DFT results

NaCuS (P6₃/mmc) by DFT-LDA → mean electron effective mass 0.11 m_e
Ca2Pt3Zn (R-3m) by AM05 → density of states within about 0.4 eV of the Fermi level 0.371 states/eV per atom